formula	case	theory	remark	energy difference from the polar phase [meV per 10-atom cell]
CuInP2S6-type monolayer of CuInP2Se6	at +4% biaxial strain, in a form with the mobile ion in the middle plane, moved towards the other metal, on the polar form's lattice	DFT-PBEsol	not checked against measurements	69.92